Computed values

[HSE] LiSeH (Ama2): computed band-gap energy = 3.77 eV
[r²SCAN+rVV10] CrV2Te6 (C2/m): magnetic moment = 0.58 μ_B/atom
[r²SCAN+rVV10] CsMgSbTe3 (Cmc21): EFG Vzz (Cs) = 4.06 ×10²¹ V/m², asymmetry parameter of the electric field gradient at Cs = 0.17, absolute value of the nuclear quadrupole coupling constant of cesium = 0.337 MHz, highest zero-field quadrupole resonance frequency of the Cs nuclei = 0.072 MHz, EFG Vzz (Mg) = -0.67 ×10²¹ V/m², asymmetry parameter of the electric field gradient at Mg = 0.29
[r²SCAN] Sc3RhGa2AlGe2 (Amm2): absorption cross section per unit volume of a small sphere in water from 400 to 700 nm = 9.7 μm²/μm³, absorption cross section per unit volume of a small sphere in water from 700 to 1350 nm = 3.6 μm²/μm³
[r²SCAN] Ni8Ir2Ga (C2/m): site-resolved magnetic moment (Ir) = 0.50 μB, site-resolved magnetic moment (Ga) = -0.03 μB
[r²SCAN] Ca7Pt2Ag2 (Imm2): computed band-gap energy (incl. SOC) = 0.00 eV
[HSE] Sm3Tb5N8 (R-3m) (remark: 4f levels left out): computed band-gap energy = 0.72 eV
[HSE] Al2CrS4 (P-1): computed band-gap energy = 2.11 eV
[r²SCAN+rVV10] C9H19ClN2O2S2Si (Pc): energy spacing of the two uppermost valence bands = 0.04 eV
[r²SCAN+rVV10] Rb3PCl6 (P21/c): cell volume per atom = 30.5 Å3/atom
[r²SCAN+rVV10] PuSn2F8 (C2/m): nearest-neighbour Sn–F distance = 2.15 angstrom, nearest-neighbour Pu–F distance = 2.22 angstrom
[r²SCAN] BaIr3Si2 (P6/mmm): bare Drude plasma energy = 5.18 eV, lowest bare plasma energy over all polarisations = 2.96 eV, energy of the lowest plasmon mode = 12.69 eV, −ε′/ε″ (633 nm) = 0.21, solar absorptivity of the opaque material = 37 %, visible light transmittance of a 10 nm film = 34 %